## Al₂InN₃ (10-10) (P-3m1, trigonal), thickness t = 5.2 Å
PBE+D3(BJ) results
remark: doubtful: it includes the strain energy of another functional's geometry
surface energy: 3.2 J/m²

## HfAl (11-20) (P-6m2, hexagonal), thickness t = 6.1 Å
DFT (PBEsol) results
remark: doubtful: it includes the strain energy of another functional's geometry
surface energy: 1.6 J/m²

## pyrochlore La2Ti2O7 (Fd-3m)
PW91 results
computed band gap: 2.8 eV
lab value: La2Ti2O7 (monoclinic perovskite, P21): band gap 3.8 eV

## La3Sc (Pm-3m)
r2SCAN meta-GGA results
bulk modulus: 31 GPa

## CaPd2Ge2 (I4/mmm), Si substituting for Ge, under -1.5% of biaxial strain in the (001) plane (on the ordered crystal's own axes), 1 in 10
DFT (PBE) results
substitution energy: -0.3 eV

## KScSTe (11-20) (R3m, rhombohedral), thickness t = 6.1 Å
DFT (PBEsol) results
electron affinity: 3.2 eV

## CdCl2 (P-4m2), sheet, 3 layers
DFT-LDA results
mean electron mass: 0.38 electron masses

## TaWO4 (Cmmm), (100) surface, 7.0 Å film
DFT (PBEsol) results
mean distance to the nearest neighbour: 1.957 Å
distance between the film's outermost nuclei: 6.847 Å
shortest distance between two atoms: 1.896 Å